Calculated properties

DFT (r2SCAN) run on cubic Zr7Zn intermetallic in Fm-3m, No. 225 finished: average atomic basin volume of zirconium from Bader analysis = 22.1 Å^3, average atomic basin volume of zinc from Bader analysis = 22.7 Å^3
DFT (r2SCAN) run on orthorhombic Sr6PdAu5 intermetallic in Cmmm, No. 65 finished: average atomic basin volume of strontium from Bader analysis = 19.4 Å^3, average atomic basin volume of palladium from Bader analysis = 33.5 Å^3, average atomic basin volume of gold from Bader analysis = 35.3 Å^3
DFT (r2SCAN) run on cubic NbNi4Pt intermetallic in F-43m, No. 216 finished: average atomic basin volume of niobium from Bader analysis = 12.4 Å^3, average atomic basin volume of nickel from Bader analysis = 10.6 Å^3, average atomic basin volume of platinum from Bader analysis = 18.0 Å^3
r2SCAN+U run on monoclinic strontium titanium tantalum oxide Sr3TiTa2O9 in C2/m, No. 12 finished: average atomic basin volume of strontium from Bader analysis = 16.4 Å^3, average atomic basin volume of titanium from Bader analysis = 7.9 Å^3, average atomic basin volume of tantalum from Bader analysis = 9.2 Å^3, average atomic basin volume of oxygen from Bader analysis = 13.2 Å^3
DFT (r2SCAN) run on Nb2Pd9Sb in P4/mmm finished: average atomic basin volume of niobium from Bader analysis = 12.8 Å^3, average atomic basin volume of palladium from Bader analysis = 16.0 Å^3, average atomic basin volume of antimony from Bader analysis = 18.9 Å^3
r2SCAN+rVV10 run on tetragonal barium rhodium germanide BaRhGe in P4/nmm, No. 129 finished: average atomic basin volume of barium from Bader analysis = 39.3 Å^3, average atomic basin volume of rhodium from Bader analysis = 19.3 Å^3, average atomic basin volume of germanium from Bader analysis = 26.1 Å^3
r2SCAN+rVV10 run on triclinic GaInSTe3Zn in P1, No. 1 finished: average atomic basin volume of zinc from Bader analysis = 16.2 Å^3, average atomic basin volume of indium from Bader analysis = 22.8 Å^3, average atomic basin volume of gallium from Bader analysis = 16.6 Å^3, average atomic basin volume of tellurium from Bader analysis = 40.2 Å^3, average atomic basin volume of sulfur from Bader analysis = 30.5 Å^3
DFT (r2SCAN) run on tetragonal Ti2MnNi2Al5 intermetallic in P4/mbm, No. 127 finished: average atomic basin volume of titanium from Bader analysis = 11.3 Å^3, average atomic basin volume of manganese from Bader analysis = 16.4 Å^3, average atomic basin volume of nickel from Bader analysis = 23.2 Å^3, average atomic basin volume of aluminum from Bader analysis = 11.6 Å^3
DFT (r2SCAN) run on tetragonal calcium rhodium germanide CaRhGe in P4/nmm, No. 129 finished: average atomic basin volume of calcium from Bader analysis = 14.9 Å^3, average atomic basin volume of rhodium from Bader analysis = 19.3 Å^3, average atomic basin volume of germanium from Bader analysis = 26.4 Å^3
r2SCAN+rVV10 run on monoclinic potassium scandium hafnium telluride K2Sc2HfTe6 in C2/m, No. 12 finished: average atomic basin volume of potassium from Bader analysis = 22.8 Å^3, average atomic basin volume of scandium from Bader analysis = 11.8 Å^3, average atomic basin volume of hafnium from Bader analysis = 15.0 Å^3, average atomic basin volume of tellurium from Bader analysis = 46.9 Å^3
DFT (r2SCAN) run on orthorhombic silver chromium tin sulfide AgCrSnS4 in Imma, No. 74 finished: average atomic basin volume of silver from Bader analysis = 21.7 Å^3, average atomic basin volume of chromium from Bader analysis = 10.0 Å^3, average atomic basin volume of tin from Bader analysis = 14.9 Å^3, average atomic basin volume of sulfur from Bader analysis = 24.3 Å^3
r2SCAN+rVV10 run on monoclinic C12H16N4NiO4S in C2/c, No. 15 finished: average atomic basin volume of nitrogen from Bader analysis = 13.1 Å^3, average atomic basin volume of hydrogen from Bader analysis = 5.0 Å^3, average atomic basin volume of nickel from Bader analysis = 9.4 Å^3, average atomic basin volume of carbon from Bader analysis = 10.9 Å^3, average atomic basin volume of oxygen from Bader analysis = 16.2 Å^3, average atomic basin volume of sulfur from Bader analysis = 3.4 Å^3
r2SCAN+rVV10 run on rhombohedral BaSrZnGa intermetallic in R3m, No. 160 finished: average atomic basin volume of barium from Bader analysis = 43.7 Å^3, average atomic basin volume of strontium from Bader analysis = 39.3 Å^3, average atomic basin volume of zinc from Bader analysis = 27.0 Å^3, average atomic basin volume of gallium from Bader analysis = 34.3 Å^3
DFT (r2SCAN) run on SrAgAu2In in I-4m2 finished: average atomic basin volume of strontium from Bader analysis = 19.5 Å^3, average atomic basin volume of silver from Bader analysis = 21.4 Å^3, average atomic basin volume of gold from Bader analysis = 28.0 Å^3, average atomic basin volume of indium from Bader analysis = 21.6 Å^3
r2SCAN+U run on rhombohedral cesium indium neptunium bromide CsIn2NpBr6 in R3, No. 146 finished: average atomic basin volume of cesium from Bader analysis = 40.4 Å^3, average atomic basin volume of indium from Bader analysis = 33.6 Å^3, average atomic basin volume of neptunium from Bader analysis = 22.8 Å^3, average atomic basin volume of bromine from Bader analysis = 43.4 Å^3
DFT (r2SCAN) run on Cu2Au in I4/mmm finished: average atomic basin volume of copper from Bader analysis = 11.2 Å^3, average atomic basin volume of gold from Bader analysis = 18.1 Å^3
DFT (r2SCAN) run on orthorhombic CuMnS4Sb in Imma, No. 74 finished: average atomic basin volume of copper from Bader analysis = 14.2 Å^3, average atomic basin volume of manganese from Bader analysis = 10.6 Å^3, average atomic basin volume of antimony from Bader analysis = 16.7 Å^3, average atomic basin volume of sulfur from Bader analysis = 24.0 Å^3
DFT (r2SCAN) run on orthorhombic barium calcium zinc oxide BaCaZnO3 in Cmcm, No. 63 finished: average atomic basin volume of barium from Bader analysis = 24.4 Å^3, average atomic basin volume of calcium from Bader analysis = 11.4 Å^3, average atomic basin volume of zinc from Bader analysis = 10.3 Å^3, average atomic basin volume of oxygen from Bader analysis = 16.2 Å^3
r2SCAN+rVV10 run on orthorhombic silver zinc chloride AgZn2Cl5 in Cmcm, No. 63 finished: average atomic basin volume of silver from Bader analysis = 23.1 Å^3, average atomic basin volume of zinc from Bader analysis = 12.4 Å^3, average atomic basin volume of chlorine from Bader analysis = 29.8 Å^3
DFT (r2SCAN) run on hexagonal magnesium manganese nitride Mg3MnN3 in P6_3/mmc, No. 194 finished: average atomic basin volume of magnesium from Bader analysis = 5.5 Å^3, average atomic basin volume of manganese from Bader analysis = 16.1 Å^3, average atomic basin volume of nitrogen from Bader analysis = 18.4 Å^3
DFT (r2SCAN) run on tetragonal La6Co13Tl intermetallic in I4/mcm, No. 140 finished: average atomic basin volume of lanthanum from Bader analysis = 26.5 Å^3, average atomic basin volume of cobalt from Bader analysis = 13.9 Å^3, average atomic basin volume of thallium from Bader analysis = 41.4 Å^3
DFT (r2SCAN) run on cubic LuRu intermetallic in Pm-3m, No. 221 finished: average atomic basin volume of lutetium from Bader analysis = 13.6 Å^3, average atomic basin volume of ruthenium from Bader analysis = 22.7 Å^3
DFT (r2SCAN) run on tetragonal lutetium ruthenium boride LuRu4B4 in I4_1/acd, No. 142 finished: average atomic basin volume of lutetium from Bader analysis = 12.9 Å^3, average atomic basin volume of ruthenium from Bader analysis = 14.6 Å^3, average atomic basin volume of boron from Bader analysis = 7.8 Å^3
r2SCAN+rVV10 run on triclinic Cs2SeTe2Ti in P-1, No. 2 finished: average atomic basin volume of cesium from Bader analysis = 41.4 Å^3, average atomic basin volume of titanium from Bader analysis = 12.1 Å^3, average atomic basin volume of tellurium from Bader analysis = 58.9 Å^3, average atomic basin volume of selenium from Bader analysis = 43.0 Å^3